Computed values

DFT-PBEsol predicts that HfTaNbCu [F-43m] has an E_form of 0.09 eV/atom. MACE-MPA-0 (machine-learned potential) predicts that TiCu5 [Cmmm, no. 65] has a bulk elastic modulus of 128 GPa. DFT-HSE06 gives Mg2Y3Zn [P-3m1] (remark: without LO-TO splitting) a highest Γ-point phonon frequency of 236 1/cm. DFT-r2SCAN gives Ca3MgO4 [Cmmm, no. 65] (uniaxial [001] strain of +1.6%, laterally clamped) a total energy per atom referenced to zero strain of 2.275 meV per atom and a uniaxial stress (tension positive) of 3.524 GPa. HSEsol predicts that Al2BiSbTe4 [P2/m] (at 3 GPa) has a mean atomic volume of 25.6 A^3/atom. DFT-PBEsol gives ordered W0.125Mo0.875 [Cmmm, no. 65] a dimensionless electron–phonon coupling λel-ph of 0.405 and an electronic mean free path at T = 300 K of 12.87 nm. DFT (LDA) gives Ag4SnSb [P4mm, no. 99] a DOS near EF (about ±0.2 eV) of 0.295 states/eV per atom. DFT-PBEsol predicts that Li3Ag3Sb2O8 [R3, no. 146] (remark: doubtful: the cell and its end members may not have kept one structure) has an enthalpy of mixing ΔH_mix from the P-43n end members Ag3SbO4 and Li3SbO4 of 25.67 meV per atom.